B3LYP-D4/C-PCM run on aqueous cleavage of the Si-Si bond of SiH(OSiH3)2-SiH3 (a cluster model of silicon's native oxide) by acid hydrolysis with H3O⁺, 3 additional explicit water molecules, 1 M etchant, direct pathway without adduct formation (remark: this method missed its lab check; probably too high, as the hydronium must stay beside the bond) finished: Gibbs free energy at 25 °C of the upper point relative to the lower point (points taken from the ωB97M-V barrier) = 174.1 kJ/mol
r2SCAN+rVV10 on rev-vdW-DF2 geometries run on bare θ-TaN(0001), ending in Ta, ordered monolayer of the phosphonic acid C10H6F17O3P (R-PO(OH)2 → RPO3H* + ½ H2, R = 1H,1H,2H,2H-perfluorodecyl), 2.69 molecules per nm², 1 per cell (remark: this kind of calculation missed its lab check; such changes were mostly too negative; a packing that reacted further is lower, so the layer may not last) finished: work function shift ΔΦ on coating = -2.01 eV
GGA-PBEsol run on α-cristobalite SiO2(101) with 4.9 single silanols per nm², band of the C-C stretch of CH bonded to two C and Hf (the lower in wavenumber of 2 such; one mode per cell) at the reacting site after the step O-H* + Hf(MeCp)2Me(OMe) → O-Hf(MeCp)Me(OMe)* + MeCpH, 1.6 nm² cell (remark: not checked against measurements; the product may have lower forms) finished: IR intensity per cell with the field normal to the surface = 1.1 km/mol
HSE06 ΔSCF on r2SCAN geometries run on amorphous ternary oxide containing gallium and zinc in a mole ratio of 1 to 2, Zn atom (neighbours O at 1.81, 1.84 and 2.04 Å; nearest metal Zn at 2.79 Å; 2.12 Å from the defect) at an O vacancy (charge +2; the missing O was bonded to 1 Ga and 3 Zn; nearest metals Zn at 2.1 Å, Zn at 2.3 Å, Zn at 2.5 Å, Ga at 3.1 Å and Zn at 3.3 Å) (remark: not checked against measurements; a learned potential made the glass; includes a lasting rearrangement of the glass; without the cell's charged background, about 0.2 eV higher per unit of positive charge) finished: Zn 2p BE shift vs. mean Zn BE of the defect-free film = 0.80 eV
harmonic transition-state theory on rev-vdW-DF2 run on scission of SiH₃CH₃* into CH₃* and SiH₃* on Si-terminated WSi₂ (112) in its tetragonal form, precovered with 8.0 Cl atoms per nm², simulation cell of 1.24 nm² in the surface plane (remark: this method missed its lab check on clean surfaces' barriers; the surface itself rearranges; the layer rearranges into a lower form than its reference; the layer has a lower arrangement that the search missed; counts from the reactant's rearranged layer; the top may be too high, as its layer is in a higher form than the reactant's; may include a further rebuilding of the surface; only an estimate, as no saddle converged) finished: log10 of the rate constant of the forward reaction in s⁻¹ at 200 °C = -22.4, log10 of the rate constant of the forward reaction in s⁻¹ at 300 °C = -16.8, log10 of the rate constant of the forward reaction in s⁻¹ at 400 °C = -12.8
r2SCAN meta-GGA run on amorphous form of Ga₂O₃, O atom (bonded to 3 Ga; 3.68 Å from the defect) at an O vacancy holding one H (charge -1; as H on metal; the missing O was bonded to 3 Ga; nearest metals Ga at 1.4 Å, Ga at 1.5 Å, Ga at 2.6 Å, Ga at 2.8 Å and Ga at 3.4 Å) (remark: such values missed their lab check; a learned potential made the glass; the structure isn't a minimum in HSE06; metals trap two of the electrons) finished: C_Q(¹⁷O) = 4.04 MHz, electric field gradient asymmetry parameter = 0.52
PBEsol on HSE06 geometries run on monoclinic ZrO₂ (P2₁/c), Sc–Ta defect pair (Sc_Zr–Ta_Zr), charge -1, spin 1/2, about C1 symmetry, nucleus: Zr with 7 O at 2.06 to 2.26 Å, 3.47 Å from the atom with the most spin finished: ∫(ρ↑ − ρ↓) dV over the atom's Voronoi cell = 0.032 electrons
r2SCAN meta-GGA run on amorphous In-Ga-Zn-O (In:Ga:Zn = 1:4:1), O atom (bonded to 1 In, 1 Ga and 2 Zn; 3.90 Å from the defect) at interstitial H (charge +1; as a hydroxyl; nearest metals Ga at 2.4 Å, Ga at 2.4 Å, Zn at 2.4 Å, Ga at 2.8 Å and Zn at 3.1 Å) (remark: not checked against measurements; a learned potential made the glass; without the cell's charged background, about 0.2 eV higher per unit of positive charge; with the core hole its sign may differ) finished: initial-state contribution to the O 1s binding energy shift from the average over O atoms in the defect-free film = 0.11 eV, initial-state O 1s core-level binding energy shift relative to the same atom in the defect-free structure = 0.13 eV
PBEsol ΔSCF on r2SCAN+rVV10 geometries run on pristine am-Al₂O₃ surface, N atom (bonded to 2 H and C, and to Al of the surface) of intact adsorbed aniline, surface coverage 0.90 nm⁻² (remark: one small patch, and a learned potential made the glass) finished: N 1s binding energy (referenced to the vacuum level of the adsorbate-free surface, calibrated to one measured line) = 407.18 eV
BEEF-vdW on rev-vdW-DF2 geometries run on adsorbate-free rutile-type GeO₂(110), ordered monolayer of the sulfonic acid C12H26O3S (R-SO3H → RSO3* + H*, R = dodecyl, H* on a surface anion) (remark: not checked against measurements; sensitive to the slab's thickness; a small difference, which magnifies errors; at one density or more, not every molecule is bonded to the surface) finished: differential reaction energy per molecule from 3.74 to 4.20 molecules/nm² (negative = favorable) = -1.0 eV
GGA-PBEsol run on Nb (Im-3m), Pd migration by the vacancy mechanism, path: the lowest for long-range travel, on Nb's site, paired with a vacancy of Nb (remark: an unconfirmed saddle) finished: diffusion barrier = 1.12 eV
r2SCAN meta-GGA run on an In vacancy near the interface of Al2O3 on In0.5Ga0.5As(110), 2.6 Å into the In0.5Ga0.5As from interface 2, the lower (110) face of In0.5Ga0.5As against Al2O3, at a site bonded to 4 As (remark: one site in one model; one charge is only metastable; the defect moves or rebonds away from this site; includes a wider rearrangement of the stack; not converged with the cell's size; an unsure charge correction; the same calculation in HSE06 missed its lab check) finished: (+1/-1) charge transition level above the VBM of In₀.₅Ga₀.₅As = -0.47 eV
RPBE run on diffusion of the interstitial N along the coincidence interface of Al3Sc(111) with Si-terminated 3C-SiC(111), 4:13 surface unit cells, twist angle 13.9°, in-plane strain in SiC of 4.1% and 4.1% (remark: the same calculation in r2SCAN missed its lab check; an idealized interface) finished: defect segregation energy, E_seg, from the Al₃Sc bulk to the boundary (negative for attraction) = -1.61 eV
r2SCAN meta-GGA run on interstitial H at the (113) twin boundary in C54 TiSi2, one solute atom per 0.72 nm², with a the shortest axis and c the longest (remark: not checked against measurements; the fracture surfaces are metastable; the host has moments that may be an artifact) finished: Rice-Wang ΔW_sep per solute, most favorable free-surface site on either side of the fracture (< 0 embrittling) = -1.03 eV, Δ(2γ_int), solute at its most stable site on either fracture surface = -0.23 J/m2, FS segregation energy of the solute from an interstitial site in bulk TiSi₂, minimum-energy site on either fracture surface (negative = bound) = -1.63 eV
r2SCAN+rVV10//rev-vdW-DF2 run on H loss from CH₃CCHC* to give CH₂CCHC* and H* on the Si-terminated (210) facet of HfSi (axis convention b < c < a) (remark: not checked against measurements) finished: surface reaction energy ΔE, each adsorbate in its own cell = 0.40 eV
r2SCAN-D4/SMD//B3LYP-D4 run on the aqueous cleavage of the Si-Si bond of Si(OH)-Si at a corner of a ten-atom cage cut from silicon and capped with H, as on a (111) face (a cluster model of silicon) by OH⁻, 3 further explicit waters, etchant at 1 mol/L, associative path (remark: this method missed its lab check) finished: overall free-energy barrier ΔG‡ (25 °C, largest climb from the reactants or any earlier minimum) = 62.7 kJ/mol, log10(k_Eyring/s⁻¹) per bond at 25 °C with 1 mol/L etchant = 1.8
r2SCAN+rVV10 run on ferroelectric Pca2_1 Hf₀.₅Zr₀.₅O₂(001) film sandwiched between Ti-terminated TiN(111) electrodes under short-circuit conditions, 8 cation planes thick, ordered alloy, rock-salt TiN strained to fit the film, abrupt single-domain model, polarization counted from cubic fluorite, polarized from bottom to top, with one added O atom between cation planes 3 and 4 from the bottom, one per 79 Å², neutral cell, planes counted from the interface that the polarization points away from (remark: not checked against measurements; the film became distorted at an interface) finished: Fermi-level density of states of cation layer 7 = 0.032 per eV per cation, Fermi-level density of states of cation layer 8 = 0.27 per eV per cation
optB86b-vdW on r2SCAN geometries run on PtAl₂ (Fm3̄m), substitutional Ti impurity at the Al site (Ti_Al), element-rich limits at μi = μi(pure element) or where a vacancy formation energy reaches zero, other compounds neglected (remark: not checked against measurements) finished: defect formation energy of dissolved Ti, Pt-rich chemical potentials, bulk Ti reference = -0.81 eV, defect formation energy of dissolved Ti, Al-rich chemical potentials, bulk Ti reference = 0.51 eV
r2SCAN with half a core hole run on amorphous In-Ga-Zn-O (In:Ga:Zn = 3:1:1), O atom (neighbours In at 2.08 Å (which has 4 O), In at 2.26 Å (4 O), In at 2.26 Å (6 O); 2.29 Å from the defect) at an O vacancy (charge 0; the missing O was bonded to 4 In; nearest metals In at 1.8 Å, In at 1.9 Å, In at 2.3 Å, In at 2.8 Å and Zn at 3.8 Å) (remark: such values missed their lab check; a learned potential made the glass; the structure isn't a minimum in HSE06; includes a lasting rearrangement of the glass) finished: shift in the O K-edge absorption threshold with respect to the same atom without the defect = -0.90 eV, shift in the center of gravity of the O K-edge absorption relative to the same atom without the defect = -0.62 eV
r2SCAN meta-GGA run on amorphous In-Ga-Zn-O (In:Ga:Zn = 2:1:3), Ga atom (bonded to 5 O; to 4 O without the defect; 3.65 Å from the defect) at interstitial H (charge -1; as H on metal; nearest metals Zn at 1.6 Å, Zn at 1.7 Å, Ga at 2.5 Å, Zn at 2.5 Å and Ga at 3.0 Å) (remark: not checked against measurements; a learned potential made the glass; usually not the lowest form at this charge; without the cell's charged background, about 0.2 eV higher per unit of positive charge; with the core hole its sign may differ) finished: initial-state contribution to the Ga 1s binding energy shift from the average over Ga atoms in the defect-free film = -0.13 eV, initial-state Ga 1s core-level binding energy shift relative to the same atom in the defect-free structure = -0.39 eV
ωB97X-D3(BJ) run on gas-phase activation of HI by Ir(Me-amd)(CO)₂ to give the oxidative addition product IrH(Me-amd)I(CO)₂, Me-amd: N,N'-dimethylacetamidinate (remark: the path may end in a higher isomer of the product) finished: I–H distance in the product (broken bond) = 4.31 angstrom, MBO(I···H) for the cleaved bond in the product = 0.12, product Ir-I bond length (bond formed by the reaction) = 2.73 angstrom, Mayer bond order of the new Ir-I bond in the product = 0.61, product Ir-H bond length (bond formed by the reaction) = 1.59 angstrom, Mayer bond order of the new Ir-H bond in the product = 0.78
PBEsol on HSE06 geometries run on SiO₂ on the {0001} faces of 4H-SiC, C dangling bond (backed by three Si) with added F (charge 0; 0.2 Å into the 4H-SiC from the interface at the C face (000-1) of 4H-SiC; nearest its centre are C at 0.7 Å, F at 0.7 Å and Si at 2.1 Å) in a stack (remark: atoms' shifts narrowly missed their lab check; one small model of the interface) finished: defect-induced initial-state C 1s core-level shift for one atom 0.7 Å from the defect center = 1.91 eV, defect-induced initial-state Si 2p core-level shift for one atom 2.1 Å from the defect center = 0.00 eV, defect-induced Si 2p XPS binding energy shift in the initial-state approximation, averaged over 2 atoms located 2.2 Å from the center of the defect = 0.04 eV, defect-induced initial-state O 1s core-level shift for one atom 2.8 Å from the defect center = -0.26 eV, defect-induced C 1s XPS binding energy shift in the initial-state approximation, averaged over 2 atoms located 3.0 Å from the center of the defect = 0.08 eV, defect-induced initial-state O 1s core-level shift for one atom 3.0 Å from the defect center = -0.25 eV
r2SCAN+rVV10//rev-vdW-DF2 run on reaction Hf(NH2)CpCl* → Hf(HCl)Cp(NH)* on Hf/N-terminated HfN(100) (remark: this method puts whole depositions too far uphill) finished: surface reaction energy ΔE, each adsorbate in its own cell = 3.38 eV
optB86b-vdW on r2SCAN geometries run on IrAl (Pm-3m), W on Ir's site (remark: not checked against measurements; may not be converged with the cell's size) finished: solution energy of W relative to bulk W and bulk Ir = 1.94 eV